Computed values

Ta at the Σ9 (221)[1-10] symmetric tilt grain boundary in fcc Rh, substituting for Rh 1.7 Å from the boundary plane, one solute atom per 0.87 nm² by r²SCAN (remark: this method missed its lab check) -> segregation energy from substitutional solution in bulk rhodium (negative when the solute is bound) 0.16 eV
substitutional tantalum (Ta_Hf) near the interface in an amorphous HfO$_2$-on-SiO$_2$ stack, both layers amorphous, 0.1 Å from interface 2 in a-HfO$_2$, coordinated by 7 O by TASK (remark: one site in one model; includes a wider rearrangement of the stack; not converged with the cell's size; the same calculation in HSE06 missed its lab check) -> effective U for charge state -1 0.29 eV, effective U for charge state -2 -0.13 eV, effective U for charge state -3 1.10 eV
cubic Y2O3 (space group Ia-3), vacancy of Y next to interstitial H, charge -2, C1 symmetry, atom: the defect's H, with 1 O as neighbours by r²SCAN -> H...O separation to the closest acceptor toward which the O-H bond is directed 2.25 angstrom, O···O distance to the nearest acceptor that the O–H bond points toward 3.08 angstrom, donor–hydrogen–acceptor angle for O–H and the nearest acceptor it faces (O) 143 degrees
β-phase Si$_3$N$_4$(0001) at coverages of 6.0 NH$_2$ nm⁻² and 6.0 NH nm⁻², reaction Si-N-H* + AlMe3 → Si-N-AlMe2* + CH4 (next cycle's ligand exchange; following N-H* + SiCl4 → N-SiCl3* + HCl and then N-SiCl3* + NH3 → N-SiCl2(NH2)* + HCl and then N-SiCl2(NH2)* + NH3 → N-SiCl(NH2)2* + HCl and then N-SiCl(NH2)2* + NH3 → N-Si(NH2)3* + HCl; the grafted Si is bonded to one NH of the surface), 1.50 nm² supercell by r2SCAN+rVV10 -> vibrational zero-point contribution to the energy barrier from the adsorbed state -0.06 eV, ZPE correction to the TS energy (relative to separated reactants) -0.01 eV, ZPE correction to the pre-reaction adsorption energy 0.05 eV, vibrational zero-point energy of the separated products relative to the separated reactants 0.04 eV